crystal & symmetry & system & method & remark & result \\
\hline
iron thiogallate (FeGa2S4) & P-42m, No. 111 & - & DFT-r2SCAN & not the ground state & total magnetic moment per atom 0.57 Bohr magnetons per atom \\
indium(II) sulfide (InS) & - & 2D form & HSEsol & - & electron affinity (EA) 4.15 eV \\